Q: What does PBEsol give for the (110) surface of NiCu₂Al₃ intermetallic (P4/mmm, No. 123) (10.4 Å thick film)?
A: The γ_surf is 1.30 J/m².

Task: estimate the PBEsol result for the (100) surface of scandium titanium nitride ScTiN (Pnma, No. 62) (10.6 Å thick film) (remark: doubtful: the cells may differ in a second way, such as a distortion that only some of them made, so their differences needn't come from the stated change).
Answer: γ_surf 1.90 J/m²

Q: What does vdW-DF2 give for the (100) surface of NiCu₂Al intermetallic (I4/mmm, No. 139) (7.0 Å thick film) (remark: doubtful: it includes the strain energy of another functional's geometry)?
A: The γ_surf is 1.19 J/m².

Task: estimate the SOGGA result for the (0001) surface of Mg₄PdAu₂ intermetallic (R3̄m, No. 166) (14.6 Å thick film).
Answer: γ_surf 0.92 J/m²

Task: estimate the PBEsol result for the (100) surface of MoAl (P4/nmm) (9.6 Å film).
Answer: γ_surf 2.76 J/m²

Task: estimate the r²SCAN result for the (110) surface of MgPtCuIn intermetallic (F4̄3m, No. 216) (9.0 Å thick film).
Answer: γ_surf 0.94 J/m²

Task: estimate the r²SCAN result for the (101) surface of HfVAu₄ intermetallic (P4/mmm, No. 123) (9.6 Å thick film).
Answer: γ_surf 1.77 J/m²

Q: What does PBEsol give for the (100) surface of Ba5SSe4 (Immm) (4.6 Å film)?
A: The γ_surf is 0.50 J/m².

Q: What does PET-MAD-S 1.6 (machine-learned potential) give for the (010) surface of strontium gallium germanide Sr₂Ga₂Ge (C2/m, No. 12) (4.2 Å thick film)?
A: The γ_surf is 0.73 J/m².

Task: estimate the SevenNet-l3i5 (machine-learned potential) result for the (100) surface of WCo₂Pt intermetallic (I4̄m2, No. 119) (5.5 Å thick film).
Answer: γ_surf 2.91 J/m²

Task: estimate the SCAN+rVV10 result for the (100) surface of yttrium tantalum iridium antimonide YTaIr₂Sb₂ (Pmn2₁, No. 31) (11.2 Å thick film) (remark: doubtful: it includes the strain energy of another functional's geometry).
Answer: γ_surf 1.93 J/m²

Q: What does PBEsol give for the (110) surface of MgSn₂ intermetallic (C2/m, No. 12) (12.3 Å thick film)?
A: The γ_surf is 0.57 J/m².

Q: What does LDA give for the (110) surface of TiRhAs (F-43m) (4.1 Å film) (remark: doubtful: it includes the strain energy of another functional's geometry)?
A: The γ_surf is 1.97 J/m².

Q: What does r²SCAN give for the (001) surface of Ti2Sn (Pnma) (12.8 Å film)?
A: The γ_surf is 1.82 J/m².

Q: What does BLYP give for the (010) surface of titanium niobium nitride Ti₂Nb₃N₅ (C2/m, No. 12) (4.3 Å thick film) (remark: doubtful: it includes the strain energy of another functional's geometry)?
A: The γ_surf is 0.80 J/m².

Task: estimate the r²SCAN result for the (010) surface of Sc3Zn4Al2 (C2/m) (6.5 Å film).
Answer: γ_surf 1.57 J/m²